Calculated properties

zinc-blende indium phosphide (space group No. 216), phosphorus–oxygen defect pair (P_In–O_P), charge +3, C3v symmetry, local vibrational mode: the 2nd highest of 5 found about its light atoms, 2-fold degenerate; RPBE at r2SCAN's lattice; harmonic wavenumber for a supercell of 64 lattice sites with single-k-point sampling: 413 1/cm
hexagonal lanthanum oxide (space group No. 164), hydrogen–silicon defect pair (H_i–Si_La), charge +2, C1 but nearly Cs symmetry, local vibrational mode: the 3rd highest of 7; DFT-r2SCAN (remark: its lab check passed, but had no case like this; may depend on the cell's size and k-points); harmonic vibrational frequency: 871 1/cm; wavenumber ν̃ in the harmonic approximation for ²H on the defect's H site: 864 1/cm; ω_harm (defect ²⁸Si → ³⁰Si): 858 1/cm
loss of H⁺ from the neutral complex [Ti(C6H4O2)2(H2O)2] to give [Ti(C6H4O2)2(OH)(H2O)]⁻ in water, ligand, in any protonation state: catecholate; PBE0-D3(BJ)/SMD//B3LYP-D4 with no outer waters and a literature proton hydration energy (remark: the same calculation in ωB97M-V/SMD missed its lab check; the method's mean absolute error on like measurements is 4.1 log units); acid dissociation constant (pKa) at 25 °C: 2.4
Mg on the Hf sublattice at the 180° domain boundary on (100) in polar orthorhombic Hf0.5Zr0.5O2 (Pca2_1, No. 29), tetragonal mode flipped across the wall, polar layers aligned, alternating cation planes along c, charge state -2, fractional position (0, 0, 0) in the non-polar parent cell, 1 defect per 51 Å² of wall, O passing through the cation plane as the wall moves; HSE06 on r2SCAN+rVV10 geometries (remark: not checked against measurements); domain-wall motion barrier without the defect, for the same wall area: 0.106 eV
Al(CH3CH(CH2)CH3)2(EtCp) adsorbed on Al/Ru-terminated RuAl(110); optB88-vdW//rev-vdW-DF2 (remark: the same calculation in rev-vdW-DF2 missed its lab check; an adsorbate's ring lies on the surface, and has nearly left its metal; some starts fell apart, so it may be short-lived); Ead (negative = bound): -3.38 eV; formation energy, ΔE_form, using solid Al, CH4 gas and H2 gas as references: 8.44 eV
clean monoclinic HfO2(-111) slab, surface Hf atom (bonded to 6 O, and to Cl of the adsorbate; 1.1 Å below the adsorbate-free surface's top heavy atom; one of 2 alike) beside intact adsorbed AlCl3, θ = 0.76 nm⁻²; PBEsol ΔSCF on r2SCAN+rVV10 geometries (remark: its lab check passed, but had no case like this; its calibration, in a metal, may not carry over; less sure for a transition metal in a compound); BE(Hf 4f7/2) relative to E_vac of the surface prior to adsorption (single-line experimental calibration): 21.42 eV
bixbyite yttrium oxide, silicon–germanium defect pair (Si_Y–Ge_Y), charge +1, spin 1/2, on the Y site with 6 O at a mean 2.28 Å and the Y site with 6 O at a mean 2.28 Å, about C1 symmetry, nucleus: Ge with 3 O at 1.82 to 1.89 Å, part of the defect and with the most spin; DFT-HSE06 (remark: this charge is never the stable one; the isotropic part lacks core polarization); smallest-magnitude principal value of the ⁷³Ge hyperfine tensor: -758 MHz; ⁷³Ge A-tensor principal component (second largest in magnitude): -759 MHz; principal ⁷³Ge HFCC of greatest magnitude: -809 MHz
a-Al2SiO5, reaction Si-O + HCl → Si-Cl + H-O of one molecule with one Si-O bond, for one representative 1.61 Å Si–O bond, attacked Si coordinated by 4 O, leaving O by 2 Si, Si–O–Si angle 144°; transition-state theory on r2SCAN+rVV10 (remark: not checked against measurements; a learned potential made the glass; other bonds change too; may be several orders of magnitude too high; the search is unsure in glasses with a metal; includes the molecule's move from another atom, where it may react more easily; rough, as the saddle's unstable mode wasn't resolved; no tunnelling or back reaction); lg k at 25 °C (rate constant k in s⁻¹, reactant molecule already beside the bond): -35.5
a-In–Ga–Zn–O with cation ratio In:Ga:Zn = 1:3:2, 10 non-hydroxyl O atoms (those within 4 Å of the defect) at interstitial H (charge -1; as a hydroxyl; nearest metals Ga at 2.4 Å, Ga at 2.7 Å, Ga at 2.7 Å, In at 2.7 Å and In at 2.8 Å); DFT-r2SCAN (remark: not checked against measurements; a learned potential made the glass; metals trap two of the electrons, and in HSE06 such forms are almost never as stable as charge +1; without the cell's charged background, about 0.2 eV higher per unit of positive charge); initial-state contribution to the mean oxygen 1s binding-energy shift from the same atoms in the absence of the defect: -0.12 eV
pristine TiN (100) facet, Br atom (bonded to Si, and to Ti of the surface; one of 4 alike) of intact adsorbed SiBr4, θ = 0.86 nm⁻²; PBEsol ΔSCF on r2SCAN+rVV10 geometries (remark: its lab check passed, but had no case like this; partly dissociated, with a bond stretched by over 18%; at best metastable, as a reacted form is lower); binding energy of the Br 3d5/2 photoemission line (zero at the Fermi level, calibrated using one measured line): 68.72 eV
ligand-dissociation step Rh(cyclo[CCHCHCHCH])(C2H4)2* ⟶ Rh(C2H4)2* + cyclo[CCHCHCHCH]* at the Rh(100) surface; RPBE//rev-vdW-DF2 (remark: an adsorbate's ring lies on the surface, and has nearly left its metal; the saddle has no imaginary mode on a rigid slab); transition-state energy relative to the adsorbed reactant: 0.47 eV
gas-phase abstraction TaH3Cp2 + F → TaH2Cp2 + HF; ωB97M-V//ωB97X-D3(BJ) (remark: this method missed its lab check on transition metals' reaction enthalpies; strong spin-orbit coupling is left out); enthalpy change of the reaction at 298 K: -301.5 kJ/mol; Gibbs free energy of reaction at 100 °C and 1 bar: -309.9 kJ/mol; Gibbs free energy of reaction at 200 °C and 1 bar: -312.1 kJ/mol; Gibbs free energy of reaction at 300 °C and 1 bar: -314.2 kJ/mol; Gibbs free energy of reaction at 400 °C and 1 bar: -316.3 kJ/mol
lone Nb adatom on an octahedrally coordinated (1T) ZrS2 monolayer; r2SCAN+rVV10 (remark: this method missed its lab check on metal adatoms); atomic adsorption energy with respect to the isolated atom (negative means binding): -5.014 eV
the gas-phase dissociative ionization e⁻ + CuF(hfac) → CuF + hfac⁺ (rearranged) + 2 e⁻, hfac: hexafluoroacetylacetonato; ωB97M-V//ωB97X-D3(BJ) (remark: not checked against measurements); thermodynamic energy threshold E_thr at 0 K: 13.17 eV
rhombohedral bismuth selenide (space group No. 166), nitrogen substitutional on selenium (N_Se), at the 6c position, 3 × Bi at ⟨d⟩ = 2.85 Å, Δμ = 0 for every species exchanged, relative to its elemental phase; DFT-HSE06 (remark: an unsure finite-size correction; not checked against measurements); defect formation energy of the +5 charge state for EF at the valence band edge: 3.09 eV
a bilayer of GaSe-type GaInSe2 (Se-Ga-In-Se from the bottom) on GaSe-type GaInSe2 (Se-In-Ga-Se from the bottom) in AbbA BccB stacking, sites lettered from the bottom, anions in capitals; DFT (LDA) (remark: not checked against measurements); interlayer distance between facing atomic planes: 2.999 angstrom; electrostatic potential step Δφ across the slab (vacuum above minus below): -30.1 mV; rigid-layer shear (C) mode frequency: 14.8 1/cm; interlayer breathing mode of rigid layers: 24.6 1/cm; difference in mean electrostatic potential at the atomic sites (upper layer minus lower): -32.0 mV